{"formula": "arsenopyrite-type FeAsSe", "xc": "r²SCAN", "volume [A^3/atom]": 16}